According to PBE0, NaLiI6O16 in P-4 has a calculated band gap of 5.04 eV.
According to PBE+D3(BJ), WMoO2S2 in P-6m2 has a cell length a of 2.970 angstrom and a unit cell dimension c of 11.25 angstrom.
At the DFT (PBE) level, Ir(Pt) (11-fold site) in Pt5SbSi in P4/mmm (dopant: Ir, 20%) shows a density of states N(E) averaged over approximately EF ± 0.4 eV of 0.277 states/eV per atom.
According to r2SCAN meta-GGA, Sc4InN5(110) surface in I4/mmm (slab thickness = 6.8 Å) has an average distance from each atom to its closest neighbor of 2.214 angstrom, a geometric slab thickness excluding atomic radii of 4.648 angstrom and a minimum interatomic distance of 2.184 angstrom.
At the DFT (PBE) level, Na(Zr) in Zr2FeCo3 in R-3m (dopant: Na, 25%) shows a density of states N(E) averaged over approximately EF ± 0.4 eV of 1.058 states/eV per atom, a spin polarization around the Fermi energy of -38.18 %, a total spin moment ms of the cell of 8.822 Bohr magnetons and a maximum spin magnetic moment on a single atom of 2.269 Bohr magnetons.
According to rev-vdW-DF2, Ta substituting for Nb in Nb2CP in P63/mmc (1 in 16) has a density of states N(E) averaged over approximately EF ± 0.4 eV of 0.341 states/eV per atom.
At the r2SCAN meta-GGA level, Va(O)^{0} (site 2 of 3) in HfTi3O8 in C222 (calculated in a cell of 36 atoms) shows a total spin moment ms of the cell of 0.000 Bohr magnetons and a maximum spin magnetic moment on a single atom of 0.000 Bohr magnetons.
At the RPBE level, Au(Cu) (site 2 of 2) in Cu3CdAl8 in Cmmm (1 in every 6 substituted) (remark: doubtful: it includes the strain energy of another functional's geometry) shows a substitution energy of -0.76 eV.
According to DFT (PBEsol), the (111) surface plane of awaruite (Ni3Fe) (slab thickness = 6.0 Å) has an average distance from each atom to its closest neighbor of 2.435 angstrom, a geometric slab thickness excluding atomic radii of 3.988 angstrom and a minimum interatomic distance of 2.429 angstrom.
According to PET-OMat-S (machine-learned potential), Mn2Fe5Co in C2/m has a polycrystalline shear modulus in the Voigt-Reuss-Hill approximation of 83.07 GPa, a VRH Young's modulus of 209.7 GPa, a maximum zone-centre vibrational frequency of the computational cell of 315.3 cm^-1, an enthalpy of mixing ΔH_mix from the R-3m end members MnFe3 and MnCo3 of -8.843 meV atom⁻¹, a Poisson's ratio νH in the Hill approximation of 0.262 and an aggregate compressional wave velocity VP of 5.591 km/s.
At the DFT (PBE) level, the (11-20) surface of TaNbFe4Al2 in R-3m (8.4 Å film) (remark: doubtful) shows a work function φ of 4.53 eV.
According to PET-OMat-S+D3(BJ) (machine-learned potential), Sb(Se) in In2SeS in P-6m2 (1 in every 8 substituted) has a substitution energy of 1.94 eV.